{"compound": "bare W(110)", "system": "tetrakis(tert-butoxo)hafnium adsorbed on a full inhibitor layer of trimethoxy(propyl)silane (bound by Si(nPr)(OMe)3 → SiC5H13O2* + CH2O* + ½ H2; 2.0 per nm²), 1.48 nm² cell", "method": "r²SCAN+rVV10", "closest-contact distance r_min from adsorbate H to inhibitor H [Å]": 2.23, "precursor Hf height relative to the top of the undisturbed layer (highest heavy atom) [Å]": 1.6, "sum of the Bader net atomic charges over the adsorbed molecule [e]": 0.01}
{"compound": "Ru(0001) (clean surface)", "system": "(1-ethyl-1,4-cyclohexadiene)(ethylbenzene)ruthenium adsorbed on a full inhibitor layer of butanal (bound by butanal → C4H7O* + ½ H2; 3.8 per nm²), less one molecule per cell,, 1.57 nm² cell", "method": "r²SCAN+rVV10", "closest-contact distance r_min from adsorbate H to inhibitor H [Å]": 2.11, "precursor Ru height relative to the top of the undisturbed layer (highest heavy atom) [Å]": 1.8, "sum of the Bader net atomic charges over the adsorbed molecule [e]": 0.02}
{"compound": "Cu(111) (clean surface)", "system": "tetrakis(dimethylamido)hafnium adsorbed on a full inhibitor layer of hexanethiol (bound by HexSH → C6H13S* + ½ H2; 6.1 per nm²), 1.48 nm² cell", "method": "r²SCAN+rVV10", "closest-contact distance r_min from adsorbate H to inhibitor H [Å]": 2.32, "precursor Hf height relative to the top of the undisturbed layer (highest heavy atom) [Å]": 4.3, "sum of the Bader net atomic charges over the adsorbed molecule [e]": 0.01}
{"compound": "a-MoO3 with 4.1 OH/nm² (Mo native oxide model)", "system": "tricarbonyl(trimethylenemethane)ruthenium adsorbed on a full inhibitor layer of (dimethylamino)trimethylsilane (bound by SiMe3(NMe2) + H* → SiC3H9* + C2H7N; 2.7 per nm²), 1.46 nm² cell", "method": "r²SCAN+rVV10", "remark": "one patch of a glass that a learned potential made", "closest-contact distance r_min from adsorbate H to inhibitor H [Å]": 2.25, "precursor Ru height relative to the top of the undisturbed layer (highest heavy atom) [Å]": 1.9, "sum of the Bader net atomic charges over the adsorbed molecule [e]": 0.00}
{"compound": "amorphous HfO2 with 6.7 OH per nm²", "system": "(cyclopentadienyl)tris(dimethylamido)hafnium adsorbed on a full inhibitor layer of ethanol (bound by EtOH + OH* → C2H5O* + H2O; 5.9 per nm²), 1.19 nm² cell", "method": "r²SCAN+rVV10", "remark": "one patch of a glass that a learned potential made", "closest-contact distance r_min from adsorbate H to inhibitor H [Å]": 2.26, "precursor Hf height relative to the top of the undisturbed layer (highest heavy atom) [Å]": 1.6, "sum of the Bader net atomic charges over the adsorbed molecule [e]": 0.02}
{"compound": "amorphous Si3N4 with 4.3×10¹⁴ cm⁻² NH2 and 4.3×10¹⁴ cm⁻² NH", "system": "tricarbonyl(trimethylenemethane)ruthenium adsorbed on a full inhibitor layer of 2,2,6,6-tetramethyl-3,5-heptanedione (enol) (bound by Hthd + NH2* → C11H19O2* + NH3; 1.7 per nm²), 1.16 nm² cell", "method": "r²SCAN+rVV10", "remark": "one patch of a glass that a learned potential made; the slab has a lower form", "closest-contact distance r_min from adsorbate H to inhibitor H [Å]": 2.26, "precursor Ru height relative to the top of the undisturbed layer (highest heavy atom) [Å]": 2.1, "sum of the Bader net atomic charges over the adsorbed molecule [e]": -0.01}
{"compound": "Co(0001) (clean surface)", "system": "bis(ethylcyclopentadienyl)ruthenium adsorbed on a full inhibitor layer of butanethiol (bound by BuSH → C4H9S* + ½ H2; 6.1 per nm²), 1.47 nm² cell", "method": "r²SCAN+rVV10", "closest-contact distance r_min from adsorbate H to inhibitor H [Å]": 2.26, "precursor Ru height relative to the top of the undisturbed layer (highest heavy atom) [Å]": 4.0, "sum of the Bader net atomic charges over the adsorbed molecule [e]": 0.00}
{"compound": "bare Pt(111)", "system": "tetrakis(dimethylamido)hafnium adsorbed on a full inhibitor layer of 3-hexyne (bound by hexyne → C6H9* + ½ H2; 3.0 per nm²), 1.67 nm² cell", "method": "r²SCAN+rVV10", "closest-contact distance r_min from adsorbate H to inhibitor H [Å]": 2.07, "precursor Hf height relative to the top of the undisturbed layer (highest heavy atom) [Å]": 3.0, "sum of the Bader net atomic charges over the adsorbed molecule [e]": 0.01}